First-principles data

crystal & symmetry & system & method & result \\
\hline
Al$_{5}$Ga$_{2}$InN$_{8}$ & Cm, monoclinic & - & LDA & m$_{e}$* 0.26 m_e \\
ordered In$_{0.75}$Ga$_{0.25}$Se & - & nanosheet & PBEsol & unit-cell parameter a 3.920 angstrom; unit-cell edge length b 6.805 angstrom; mean nearest-neighbor separation 2.569 angstrom; vertical height h between the lowest and highest atoms 5.329 angstrom; mean separation ⟨d⟩ between selenium and its 3 closest neighbors 2.596 angstrom \\